First-principles data

Crystal	Symmetry	Case	Functional	Remark	Result
BaAg2PtAu	I4mm	-	optB88-vdW	-	energy of formation -0.45 eV/atom
CsRbK2OI2	I4mm	-	HSE06	-	calculated band gap 2.49 eV
Pb7SnSe8	Fm-3m	-	PBEsol	-	lowest optical phonon at the zone centre (negative if imaginary) 33.40 cm⁻¹
HgCd3STe3	P3m1	-	r2SCAN+rVV10	doubtful: the gap is so narrow that the bands may be inverted	mean electron mass 0.05 m_e
MgVI4	R-3m	+1.2% uniaxial strain along [11-20]	PBEsol+DMFT	-	largest lasting moment of a d shell in the paramagnet 3.024 μB; largest instantaneous moment of a d shell 3.114 μB
NbVW	Imma	-	PBEsol	-	lowest optical phonon at the zone centre (negative if imaginary) 135.5 cm⁻¹; electron-phonon coupling constant λ 0.263; electrons' mean free path at 300 K 11.04 nm
SrZn2N2	P-3m1	-	PBEsol	-	density 6.176 g/cm³; mean distance to the nearest neighbour 2.220 Å; lattice constant a 3.513 Å; lattice constant c 6.198 Å; mean distance from the N site to its 4 nearest neighbours 2.133 Å
Cd2HgZnS4	P-4m2	on the lattice of Cd2HgZnSe4	DD-r2SCANH	-	calculated smallest direct gap 1.689 eV
InAl4N5	I-4	-	PET-OMAD-S (machine-learned potential)	without LO-TO splitting	top optical phonon 696 cm-1
Fr6Se2IBr	P-6m2	+1% biaxial strain in the (0001) plane	PBEsol	-	lowest optical phonon at the zone centre (negative if imaginary) -33.79 cm⁻¹; mean electronic relative permittivity 3.574; long-wavelength refractive index (mean over directions) 1.891
BeZnTe2	R3m	-	HSE06	-	calculated smallest direct gap 2.985 eV
Cs2CdCl2Br2	I4/mmm	-	PBEsol	-	mean electron mass 0.45 m_e
YCuSTe	R-3m	-	vdW-DF2	-	volume 26.0 Å³/atom
Hf4InGaO2	P-6m2	-	LDA	-	calculated band gap 0.00 eV
Hf3CN2	P-62m	on the lattice of Nb3CN2	HSE06	-	density of states within about 0.2 eV of the Fermi level 0.471 states/eV per atom
GeTe3	P4/mmm	-	r²SCAN	-	density 6.314 g/cm³; mean distance to the nearest neighbour 3.101 Å; lattice constant a 4.385 Å; lattice constant c 6.230 Å; mean distance from the Ge site to its 6 nearest neighbours 3.105 Å
BaCaZnIn	F-43m	-	PBEsol	without LO-TO splitting	top optical phonon 135 cm-1
Mg2YAg	F-43m	-	HSEsol	-	density of states within about 0.2 eV of the Fermi level 0.446 states/eV per atom; mean Fermi velocity 5.383 10⁵ m/s
Pd2CuAl	I4/mmm	-	r²SCAN	-	resistivity times mean free path, ρλ (in the basal plane) 14.15 10⁻¹⁶ Ω m²; resistivity times mean free path, ρλ (along c) 6.923 10⁻¹⁶ Ω m²
Mg3GaO	Pm-3m	-	vdW-DF2	-	energy of formation -1.11 eV/atom
Pt2AgAu	P2/m	-1% biaxial strain in the (001) plane	r²SCAN	-	calculated band gap 0.00 eV
ordered Zr0.5Hf0.5V2	F-43m	on the lattice of ZrV4W	rev-vdW-DF2	doubtful: the average over energy may be far from the value at the Fermi level itself, and can even change the other way	density of states within about 0.2 eV of the Fermi level 1.681 states/eV per atom
Au2CuAgIn8	I4/mmm	-	BEEF-vdW	-	density of states within about 0.4 eV of the Fermi level 0.380 states/eV per atom; energy of mixing from AuCuIn4 and AuAgIn4 in the P4/mmm structure 0.990 meV/atom
CrCdInF6	P312	-	CAM-B3LYP	-	calculated band gap 7.06 eV